First-principles data

At the PET-OMat-S (machine-learned potential) level, Fe$_{3}$Co$_{2}$Ni [P4/mmm] shows a lowest optical phonon at the zone centre (negative if imaginary) of 138.0 cm⁻¹.

At the MACE-MPA-0 (machine-learned potential) level, Ta$_{2}$NbN$_{3}$ [Amm2] shows a lowest optical phonon at the zone centre (negative if imaginary) of 103.9 cm⁻¹.

According to PET-OMat-S (machine-learned potential), Cd$_{2}$Zn$_{3}$S$_{3}$Se$_{2}$ [R3m] has a lowest optical phonon at the zone centre (negative if imaginary) of 34.53 cm⁻¹.

At the PET-OMat-S (machine-learned potential) level, Ni$_{2}$SSe [P$\bar{6}$m2] shows a lowest optical phonon at the zone centre (negative if imaginary) of 96.95 cm⁻¹.

At the PET-OMat-S+D3(BJ) (machine-learned potential) level, MnBiSbTe$_{4}$ [R3m] shows a lowest optical phonon at the zone centre (negative if imaginary) of 33.24 cm⁻¹.

At the MACE-MPA-0 (machine-learned potential) level, InAlO$_{3}$ [C2/m] shows a lowest optical phonon at the zone centre (negative if imaginary) of 78.73 cm⁻¹.

At the DFT-LDA level, LaYSc$_{2}$O$_{6}$ [Cm] shows a lowest optical phonon at the zone centre (negative if imaginary) of 72.50 cm⁻¹.

According to SevenNet-l3i5 (machine-learned potential), yttrium orthotantalate [I$\bar{4}$m2] has a lowest optical phonon at the zone centre (negative if imaginary) of -40.16 cm⁻¹.

According to DFT (PBE), InGa$_{2}$Al$_{2}$As$_{5}$ [R3m] has a lowest optical phonon at the zone centre (negative if imaginary) of 38.05 cm⁻¹.

At the DFT-LDA level, In$_{2}$Al$_{3}$P$_{2}$As$_{3}$ [R3m] shows a lowest optical phonon at the zone centre (negative if imaginary) of 39.93 cm⁻¹.

According to MACE-MPA-0 (machine-learned potential), cadmium tin diphosphide [R3m] has a lowest optical phonon at the zone centre (negative if imaginary) of 52.12 cm⁻¹.

At the DFT (PBEsol) level, Hf$_{2}$ZrCN$_{2}$ [I4mm] shows a lowest optical phonon at the zone centre (negative if imaginary) of 136.2 cm⁻¹.

At the PET-OMat-S (machine-learned potential) level, AuCuSn$_{8}$ [C222] shows a lowest optical phonon at the zone centre (negative if imaginary) of 35.50 cm⁻¹.

According to r2SCAN+rVV10, a two-dimensional (2D) nanosheet of hexagonal graphite (carbon) (layer count 1) has a lowest optical phonon at the zone centre (negative if imaginary) of 885.7 cm⁻¹.

At the DFT (PBE) level, Pt$_{2}$CuAl$_{6}$ [P$\bar{3}$m1] shows a lowest optical phonon at the zone centre (negative if imaginary) of 67.17 cm⁻¹.

At the PET-OMat-S (machine-learned potential) level, YSc$_{2}$N$_{3}$ [P$\bar{3}$m1] shows a lowest optical phonon at the zone centre (negative if imaginary) of 143.6 cm⁻¹.